Computed values

Q: What does r²SCAN give for As substituting for P in BaCu2P4 (Fddd) (1 in 24)?
A: The DOS within ~0.4 eV of E<sub>F</sub> is 0.151 states/eV per atom.

Q: What does r2SCAN+SOC give for a Hf atom occupying an Y lattice site in rhombohedral Y<sub>2</sub>CuSe (No. 166) (1 of 14 replaced)?
A: The DOS within ~0.4 eV of E<sub>F</sub> is 0.656 states/eV per atom.

Task: estimate the GGA-PBEsol result for a Zn atom occupying a Fe lattice site in cubic NbFe<sub>2</sub> (No. 227) (1 of 16 replaced).
Answer: DOS within ~0.4 eV of E<sub>F</sub> 1.278 states/eV per atom, near-E<sub>F</sub> spin polarization -2.21 % and maximum spin magnetic moment on a single atom 1.177 μB

Q: What does GGA-PBEsol give for Ba2PtInO6 (Fm-3m)?
A: The DOS within ~0.4 eV of E<sub>F</sub> is 0.560 states/eV per atom.

Task: estimate the BEEF-vdW result for S substituting for Se (site 2 of 2) in 4Hb-TaSe2 (P63/mmc) (1 in 32) (remark: doubtful: the cells may differ in a second way, such as a distortion that only some of them made, so their differences needn't come from the stated change).
Answer: DOS within ~0.4 eV of E<sub>F</sub> 0.538 states/eV per atom

Task: estimate the HSE result for a F atom occupying a Cl lattice site (site 2 of 2) in rhombohedral Na<sub>2</sub>AgPbCl<sub>6</sub> (No. 146) (1 of 24 replaced) (remark: doubtful: the cells may differ in a second way, such as a distortion that only some of them made, so their differences needn't come from the stated change).
Answer: DOS within ~0.4 eV of E<sub>F</sub> 0.167 states/eV per atom

Task: estimate the GGA-PBEsol result for a Zn atom occupying a Mg lattice site (site 1 of 2) in tetragonal Mg<sub>3</sub>Pt<sub>12</sub>Ag (No. 123) (1 of 6 replaced).
Answer: DOS within ~0.4 eV of E<sub>F</sub> 0.765 states/eV per atom

Task: estimate the HISS result for trigonal TiTa<sub>2</sub>WN<sub>4</sub> (No. 156).
Answer: DOS within ~0.4 eV of E<sub>F</sub> 0.149 states/eV per atom

Q: What does HISS give for a Cd atom occupying an In lattice site (site 3 of 3) in tetragonal NiIn<sub>6</sub> (No. 123) (1 of 24 replaced)?
A: The DOS within ~0.4 eV of E<sub>F</sub> is 0.385 states/eV per atom.

Task: estimate the optB88-vdW result for a Mn atom occupying a vanadium lattice site in hexagonal CaVB<sub>4</sub> (No. 191) (1 of 4 replaced) (remark: doubtful: the average over energy may be far from the value at the Fermi level itself, and can even change the other way).
Answer: DOS within ~0.4 eV of E<sub>F</sub> 0.386 states/eV per atom

Q: What does GGA-PBEsol give for a Nb atom occupying a Sc lattice site (8-fold site) in tetragonal Sc<sub>3</sub>Zn<sub>2</sub>In (No. 123) (1 of 12 replaced)?
A: The DOS within ~0.4 eV of E<sub>F</sub> is 0.717 states/eV per atom.

Q: What does r2SCAN+D3(BJ) give for monoclinic Nb<sub>2</sub>W<sub>2</sub>S<sub>3</sub>Se<sub>5</sub> (No. 6)?
A: The DOS within ~0.4 eV of E<sub>F</sub> is 0.385 states/eV per atom.

Q: What does HSE12s give for a neutral Se interstitial in Pd2AsSe (P21/c) (32-atom cell)?
A: The DOS within ~0.4 eV of E<sub>F</sub> is 0.349 states/eV per atom.

Q: What does r2SCAN-L give for a Ni atom occupying a Pt lattice site (8-fold site) in trigonal Pt<sub>2</sub>AuZn<sub>7</sub> (No. 156) (1 of 6 replaced)?
A: The DOS within ~0.4 eV of E<sub>F</sub> is 0.321 states/eV per atom.

Q: What does HSE give for a Cd atom occupying an In lattice site (11-fold site) in tetragonal CaPtIn<sub>5</sub> (No. 123) (1 of 20 replaced)?
A: The DOS within ~0.4 eV of E<sub>F</sub> is 0.278 states/eV per atom.

Q: What does HSE give for Hf2Ti3Nb3C4 (P3m1)?
A: The DOS within ~0.4 eV of E<sub>F</sub> is 0.513 states/eV per atom.

Task: estimate the BEEF-vdW result for Nb3Mo3PtAl (R3).
Answer: DOS within ~0.4 eV of E<sub>F</sub> 1.075 states/eV per atom

Q: What does HSE give for a Li atom occupying an Au lattice site in hexagonal Hf<sub>3</sub>Co<sub>2</sub>Au<sub>3</sub> (No. 189) (1 of 9 replaced)?
A: The DOS within ~0.4 eV of E<sub>F</sub> is 0.399 states/eV per atom.

Q: What does GGA-PBEsol give for a neutral La vacancy in La2RuN3 (Immm) (30-atom cell)?
A: The DOS within ~0.4 eV of E<sub>F</sub> is 0.691 states/eV per atom.

Task: estimate the HSE result for a Mn atom occupying a Mo lattice site (next to 3 C and 3 N) in trigonal Mo<sub>3</sub>RuC<sub>2</sub>N<sub>2</sub> (No. 164) (1 of 12 replaced) (remark: doubtful: the cells may differ in a second way, such as a distortion that only some of them made, so their differences needn't come from the stated change).
Answer: DOS within ~0.4 eV of E<sub>F</sub> 0.363 states/eV per atom

Q: What does r2SCAN+rVV10+SOC give for an Au atom occupying a Ni lattice site in tetragonal nickel monoaluminide (NiAl) (No. 141) (1 of 18 replaced)?
A: The DOS within ~0.4 eV of E<sub>F</sub> is 0.246 states/eV per atom.

Task: estimate the DFT-LDA result for a Co atom occupying a Ru lattice site in tetragonal RuCuAl<sub>4</sub> (No. 139) (1 of 4 replaced).
Answer: DOS within ~0.4 eV of E<sub>F</sub> 0.475 states/eV per atom

Task: estimate the SCAN+rVV10 result for monoclinic Ba<sub>4</sub>Ge<sub>2</sub>O (No. 11).
Answer: DOS within ~0.4 eV of E<sub>F</sub> 0.300 states/eV per atom

Task: estimate the r²SCAN result for monoclinic Sr<sub>3</sub>YPd<sub>4</sub> (No. 8).
Answer: DOS within ~0.4 eV of E<sub>F</sub> 0.373 states/eV per atom and enthalpy of mixing ΔH<sub>mix</sub> from the Cmcm end members YPd and SrPd 31.66 meV atom⁻¹

Q: What does HSE12 give for a neutral Hf vacancy in Hf2TiNi4Ge4 (Immm) (33-atom cell)?
A: The DOS within ~0.4 eV of E<sub>F</sub> is 0.313 states/eV per atom.

Q: What does r²SCAN give for a neutral H interstitial defect in trigonal BaOsBiO<sub>6</sub> (No. 149) (27-atom supercell)?
A: The DOS within ~0.4 eV of E<sub>F</sub> is 0.286 states/eV per atom, the near-E<sub>F</sub> spin polarization is 63.76 %, the net spin magnetic moment per cell is 2 μB and the maximum spin magnetic moment on a single atom is 0.391 μB.

Task: estimate the MGGAC result for a neutral O interstitial defect in rhombohedral MgZr<sub>2</sub>N (No. 160) (28-atom supercell).
Answer: DOS within ~0.4 eV of E<sub>F</sub> 0.498 states/eV per atom

Q: What does OFR2 give for trigonal Nb<sub>2</sub>Ru (No. 164)?
A: The DOS within ~0.4 eV of E<sub>F</sub> is 0.597 states/eV per atom.

Task: estimate the HSE result for rhombohedral Hf<sub>7</sub>C<sub>3</sub> (No. 166).
Answer: DOS within ~0.4 eV of E<sub>F</sub> 0.403 states/eV per atom

Task: estimate the HSE result for orthorhombic TaIr<sub>5</sub> (No. 65).
Answer: DOS within ~0.4 eV of E<sub>F</sub> 0.471 states/eV per atom

Task: estimate the HSE result for a neutral Fe vacancy (14-fold site) in trigonal FeCoAl (No. 156) (36-atom supercell).
Answer: DOS within ~0.4 eV of E<sub>F</sub> 0.319 states/eV per atom, near-E<sub>F</sub> spin polarization -16.62 %, net spin magnetic moment per cell 44.35 μB and maximum spin magnetic moment on a single atom 3.151 μB

Task: estimate the rev-vdW-DF2 result for triclinic ordered Zr<sub>0.5</sub>Ti<sub>0.5</sub>Se<sub>3</sub> (No. 2).
Answer: DOS within ~0.4 eV of E<sub>F</sub> 0.181 states/eV per atom and enthalpy of mixing ΔH<sub>mix</sub> from the P21/m end members ZrSe<sub>3</sub> and TiSe<sub>3</sub> 9.708 meV atom⁻¹